DFT results

Compound, Space group, Method, Calculated VBM–CBM gap [eV]
CuHg₂BS₄, "C2, no. 5", DFT-r2SCAN, 0.43